Calculated properties

ωB97X-D3(BJ) predicts that Sb(N(CH₃)₂)3 + HCOOH → Sb(N(CH₃)₂)2(HCOO) + HN(CH₃)₂ (gas phase) has a Sb-N distance (reacting bond in the first reactant) of 2.01 Å, a Sb-N Mayer bond order (reacting bond in the first reactant) of 0.89, a Hirshfeld charge on the Sb in the first reactant of 0.45 e, a H-O distance (reacting bond in the second reactant) of 0.97 Å and a H-O Mayer bond order (reacting bond in the second reactant) of 0.95.